Relaxed structures from a DFT study of the aqueous cleavage of the Sn-O bond of Sn(CH3)(OH)2-OSn(OH)2CH3 (a cluster model of a tin-oxo resist) by Cl⁻; 3 further explicit waters

They can include metastable forms and fragments. Learned potentials proposed many of the starting structures.

The products' complex (2 C, 1 Cl, 16 H, 8 O and 2 Sn atoms, charge -1, singlet), relaxed in B3LYP-D4 in a continuum of water:
29
pbc="F F F"
C 0.674 -3.219 -2.753
Sn 0.623 -2.125 -0.929
O -0.982 -2.155 0.274
O -0.712 -0.553 -2.168
O 1.8 -0.536 -0.54
Sn -0.878 1.942 0.895
C -2.022 3.651 1.463
O 0.686 1.997 -0.396
O -1.125 0.134 1.783
Cl 0.927 2.405 2.779
O 2.507 -0.4 2.098
O 1.808 -3.379 0.202
O -1.944 1.227 -0.743
H -0.351 -3.527 -3.002
H 1.07 -2.563 -3.54
H 1.32 -4.097 -2.62
H -1.029 -1.325 0.81
H -0.19 -0.052 -2.814
H -1.41 4.544 1.28
H -2.938 3.673 0.857
H -2.259 3.562 2.532
H 1.447 2.421 0.03
H -0.596 0.07 2.594
H 2.266 -0.481 1.14
H 1.333 0.332 -0.605
H 1.93 -3.035 1.1
H 2.072 0.428 2.377
H -2.831 0.922 -0.497
H -1.197 0.142 -1.606

The reactants' complex (2 C, 1 Cl, 16 H, 8 O and 2 Sn atoms, charge -1, singlet), relaxed in B3LYP-D4 in a continuum of water:
29
pbc="F F F"
C -2.37 -0.111 2.609
Sn -1.697 0.08 0.603
O -3.114 -1.042 -0.368
O -2.005 1.666 -0.636
O -0.127 -0.891 -0.175
Sn 1.447 -0.133 -1.149
C 2.134 -0.963 -2.979
O 1.556 1.837 -0.642
O -0.322 0.933 -2.611
Cl 1.958 -0.01 3.264
O 0.55 -2.548 1.907
O 2.888 -0.66 0.185
O -0.046 1.601 1.518
H -3.162 -0.87 2.638
H -1.513 -0.411 3.226
H -2.752 0.866 2.934
H -2.923 -1.114 -1.316
H 0.559 1.858 0.771
H 3.009 -1.591 -2.764
H 1.32 -1.561 -3.41
H 2.401 -0.137 -3.651
H -1.634 2.486 -0.272
H -0.762 0.279 -3.176
H 0.323 -2.04 1.09
H 0.996 -1.867 2.454
H 2.635 -0.436 1.105
H -1.025 1.268 -1.99
H 1.131 2.397 -1.311
H 0.546 1.112 2.147

An intermediate (2 C, 1 Cl, 16 H, 8 O and 2 Sn atoms, charge -1, singlet), relaxed in B3LYP-D4 in a continuum of water:
29
pbc="F F F"
C 1.019 -3.621 1.042
Sn -0.013 -1.795 0.707
O -1.579 -1.995 -0.586
O -0.871 -1.038 2.361
O 0.907 -0.285 -0.144
Sn 1.015 1.675 0.449
C 2.754 1.647 1.69
O 1.043 2.166 -1.524
O -0.864 1.529 1.257
Cl 0.673 4.273 0.824
O -0.837 -1.416 -3.21
O -1.249 1.332 -2.785
O -2.704 0.553 -0.538
H 1.429 -3.962 0.082
H 1.822 -3.433 1.767
H 0.299 -4.35 1.439
H -2.093 -2.806 -0.44
H -1.003 -0.079 2.185
H 3.494 2.341 1.269
H 2.455 1.973 2.695
H 3.145 0.621 1.712
H 1.084 3.133 -1.607
H -1.128 2.379 1.644
H -1.093 -1.708 -2.306
H -0.932 -0.438 -3.161
H -1.831 1.117 -2.018
H -0.412 1.646 -2.362
H -2.444 -0.396 -0.571
H -2.086 0.937 0.131

An intermediate (2 C, 1 Cl, 16 H, 8 O and 2 Sn atoms, charge -1, singlet), relaxed in B3LYP-D4 in a continuum of water:
29
pbc="F F F"
C -2.119 0.256 -2.039
Sn -1.083 -1.188 -0.866
O 0.617 -1.182 -2.672
O -2.489 -1.472 0.621
O 0.502 -0.774 0.258
Sn 1.511 1.016 0.324
C 2.947 0.556 1.835
O 1.984 0.801 -1.651
O -0.272 1.952 0.62
Cl 2.446 3.468 0.031
O -0.036 -1.157 2.906
O -2.158 0.748 2.227
O -1.041 -3.162 -1.287
H -2.472 -0.232 -2.957
H -1.422 1.067 -2.282
H -2.966 0.632 -1.451
H -2.379 -0.034 1.663
H 1.18 -0.388 -2.432
H 2.706 1.152 2.726
H 3.94 0.827 1.452
H 2.888 -0.517 2.057
H 2.293 1.634 -2.04
H -0.145 2.913 0.645
H 0.198 -1.115 1.943
H -2.242 -2.195 1.219
H 0.232 -0.986 -3.541
H -1.494 1.238 1.685
H -0.773 -0.517 2.958
H -0.356 -3.34 -1.95
